WC gives WNb3S6 (R3) a D(E) averaged from about 0.2 eV below to about 0.2 eV above E_F of 0.574 states/eV per atom. r2SCAN predicts that Pt2LaP (Cmmm) has a D(E) averaged from about 0.2 eV below to about 0.2 eV above E_F of 0.518 states/eV per atom. LDA gives SnTi3 (Pm-3m) ([110], [001] shear strain component = +3.38%) a D(E) averaged from about 0.2 eV below to about 0.2 eV above E_F of 1.480 states/eV per atom, an E(ε) − E(0) of 5.806 meV atom⁻¹ and a shear stress of 3.223 GPa. LDA predicts that Bi2Te3-type In2Te3 ([1-100], [11-20] shear strain component = +4.5%) has a D(E) averaged from about 0.2 eV below to about 0.2 eV above E_F of 0.320 states/eV per atom. r2SCAN predicts that CaO2 (I41/amd) (remark: doubtful) has a D(E) averaged from about 0.2 eV below to about 0.2 eV above E_F of 0.053 states/eV per atom. LDA gives CrFeIr2 (Pmmm) (+3% biaxial strain in the (001) plane, other dimensions held) a D(E) averaged from about 0.2 eV below to about 0.2 eV above E_F of 1.135 states/eV per atom, a Fermi velocity averaged over the Fermi surface of 3.258 10⁵ m/s, a degree of spin polarisation around E_F of 4.72 %, a maximum site-projected spin moment of 2.105 Bohr magnetons, a magnetocrystalline anisotropy K per atom (K > 0 for an easy axis) of -0.269 meV atom⁻¹ and a K_u of -3.303 MJ/m³. PBEsol gives SnMg7 (P-6m2) (remark: doubtful) a D(E) averaged from about 0.2 eV below to about 0.2 eV above E_F of 0.459 states/eV per atom. BEEF-vdW gives AuScSr2S6 (Fm-3m) a D(E) averaged from about 0.2 eV below to about 0.2 eV above E_F of 0.646 states/eV per atom. LDA predicts that In3Ag4 (I4/mmm) (remark: doubtful) has a D(E) averaged from about 0.2 eV below to about 0.2 eV above E_F of 0.270 states/eV per atom. HSE06 predicts that ordered NiSn0.25Si0.75 (Cmm2) (at the lattice parameters of Ni4GeSi3) has a D(E) averaged from about 0.2 eV below to about 0.2 eV above E_F of 0.218 states/eV per atom. LAK predicts that gamma-CuTi-type AgTi (under uniaxial strain of +0.8% in the [110] direction) has a D(E) averaged from about 0.2 eV below to about 0.2 eV above E_F of 0.364 states/eV per atom. rMS-RPBEl predicts that WC-type NbN ([1-100], [0001] shear strain component = +2.25%) has a D(E) averaged from about 0.2 eV below to about 0.2 eV above E_F of 0.107 states/eV per atom, an E(ε) − E(0) of 3.924 meV atom⁻¹ and a shear stress of 5.048 GPa.